First-principles data

Crystal, Symmetry, Functional, Mean linear thermal expansion at 300 K in the full quasi-harmonic approximation by r2SCAN+U [10⁻⁶/K], "Share of the positive part of the expansion at 300 K that modes with a negative Grüneisen parameter cancel, by r2SCAN+U [%]"
Gd2Mo3O12, C2/c, r2SCAN+U+rVV10, 7.0, 5